Simulation summary

When Ir8Ni (I4/mmm) (at 15 GPa) is calculated with r2SCAN meta-GGA, the density of states within about 0.2 eV of the Fermi level is 1.009 states/eV per atom.

We ran r2SCAN+D3(BJ) on Sc4Bi3S (Cmmm) and found that its volume is 24 Å³/atom.

When C3H5NTe2 (P-1) is calculated with r2SCAN+D3(BJ), the electron effective mass is 1.14 m_e.

When C10H6F6N2O2 (P-1) is calculated with rVV10 (remark: doubtful), the electron effective mass is 2.25 m_e.

When CaSiSeO6 (P312) is calculated with r2SCAN meta-GGA, the volume is 11 Å³/atom.

We ran LAK on InAs (Cmcm) and found that its density of states within about 0.4 eV of the Fermi level is 0.343 states/eV per atom.

When Ag2HgSiSe2Te2 (Cm) (ordered, space group Cm, 58% unlike pairs) is calculated with r2SCAN meta-GGA, the density is 6.239 g/cm³, the mean distance to the nearest neighbour is 2.503 Å, the lattice constant a is 12.25 Å, the lattice constant b is 8.618 Å, the lattice constant c is 8.649 Å and the β of the conventional cell is 90.91 °.

When Lu2Ir5B4 (Fmmm) is calculated with r2SCAN meta-GGA, the formation energy is -0.8 eV/atom.